Computed values

## hexagonal CdS(112̄0) on Ta₂O₅(111)
r2SCAN+rVV10 with HSE06 band edges results
valence band offset of CdS with respect to Ta₂O₅: 1.42 eV
conduction band offset of CdS with respect to Ta₂O₅: -1.07 eV

## MnRe on amorphous ZrO2
r2SCAN meta-GGA results
remark: a learned potential made the glass; this method failed a lab check: effective work function on HfO₂
EWF: 4.224 eV

## Cu₃Au(111)/Sr-terminated cubic perovskite-type SrVO₃(001) interface
r2SCAN+rVV10 results
interface separation energy: 1.10 J/m2
work of adhesion (lesser of the work of separation and twice the metal surface energy): 1.10 J/m2
contact angle θ: 109 °

## VTe₂/1L MoSi₂N₄
r2SCAN+rVV10 results
unrelaxed separation energy per unit area: 0.299 J/m2
vertical distance between the monolayer and the surface: 3.60 Å
work function Φ of the contact: 4.694 eV
VL shift on addition of the two-dimensional layer: -0.137 eV